Calculated properties

With hybrid DFT (HSE06), we obtain for Pd(SO4)2 (space group C2/m) a high-frequency dielectric constant ε∞ of 3.77, a refractive index of 1.94, an optical anisotropy Δn of 0.790, a below-bandgap Fresnel reflectance of 0.102 and an electronic polarizability volume of 16.1 Å³ per formula unit.
Calculations on phenacite-type Ge3N4 (at 300 K) with DFT (r2SCAN) yield a κph of 61 W/m-K, a lattice contribution to thermal conductivity in the isotopically pure limit of 71 W/m-K, a κph with boundary scattering for 100 nm grains of 29 W/m-K, a lattice contribution to the thermal diffusivity of 28 mm²/s, a heat capacity at constant volume (Cv) of 2.21 MJ/(m³ K) and a heat-capacity-weighted anharmonic phonon linewidth as a percentage of frequency of 0.22.